MS2 run on trigonal CdMgSTe in P3m1, copper dopant on a magnesium site, at a (0001) biaxial strain of +1% (ordered structure's axes), site fraction 1/9 finished: highest spin moment of any atom = 0.282 μ_B
BLYP run on orthorhombic VTiO₄(010) surface in Cmmm, film 6.5 angstroms in thickness finished: highest spin moment of any atom = 0.974 μ_B